First-principles data

La0.71Si0.29O1.65 glass by r²SCAN with HSE06's shift (remark: a learned potential made the glass) => computed E_Tauc 5.475 eV, refractive index n at λ = 633 nm 1.934
amorphous Zr91La9 oxide by r²SCAN with HSE06's shift (remark: a learned potential made the glass) => computed E_Tauc 5.064 eV, refractive index n at λ = 633 nm 2.188
amorphous Hf77Ti23 oxide by r²SCAN with HSE06's shift (remark: a learned potential made the glass) => computed E_Tauc 4.236 eV, refractive index n at λ = 633 nm 2.181
La0.78Ti0.22O1.61 glass by r²SCAN with HSE06's shift (remark: a learned potential made the glass) => computed E_Tauc 4.707 eV, refractive index n at λ = 633 nm 2.095
amorphous Si38Al27Mg25Zr10 oxide by r²SCAN with HSE06's shift (remark: a learned potential made the glass) => computed E_Tauc 5.816 eV, refractive index n at λ = 633 nm 1.658
amorphous Ge29Si21Te27Se23 by r²SCAN with HSE06's shift (remark: a learned potential made the glass; this method failed a lab check: Tauc gap, between like materials) => computed E_Tauc 0.898 eV
Hf0.83Y0.12Si0.05O1.94 glass by r²SCAN with HSE06's shift (remark: a learned potential made the glass) => computed E_Tauc 5.519 eV, refractive index n at λ = 633 nm 2.057
Se0.56Sb0.27Ge0.17 glass by r²SCAN with HSE06's shift (remark: a learned potential made the glass; this method failed a lab check: Tauc gap, between like materials) => computed E_Tauc 1.133 eV